DFT results

La2Zn4Ga3Sn (space group P-4m2) by r2SCAN -> formation energy -0.55 eV/atom
Rb3Ca2PuO6 (space group C2/m) by r2SCAN+U -> formation energy -2.64 eV/atom
Ag4Zn8In (space group Pmm2) by r2SCAN -> formation energy 0.00 eV/atom
MnAlTeO6 (space group C2/c, #15) by r2SCAN+U -> formation energy -1.99 eV/atom